Simulation summary

## RhSF [P3m1], S-site Br
r²SCAN+rVV10 with HSE06 band edges results
emission bandwidth at 300 K for hole capture by a center of charge 0: 0.37 eV